Simulation summary

* Fe2ScSbS5 (P1): r²SCAN+rVV10 largest atomic moment 3.19 μB, magnetisation 0.00 T, lead of parallel spins over the best other order -95 meV per magnetic atom
* trigonal ZnNiFeInO5 (P3m1): r²SCAN+U largest atomic moment 3.77 μB, magnetisation 0.00 T, lead of parallel spins over the best other order -117 meV per magnetic atom
* monoclinic NbTeF2 (P21/m): r²SCAN+rVV10 largest atomic moment 0.52 μB, magnetisation 0.00 T, size of the spin polarisation at Fermi level 0.00 %, lead of parallel spins over the best other order -5 meV per magnetic atom
* La6VN (P4/nmm): r2SCAN largest atomic moment 2.30 μB, magnetisation 0.00 T, size of the spin polarisation at Fermi level 0.00 %, lead of parallel spins over the best other order -240 meV per magnetic atom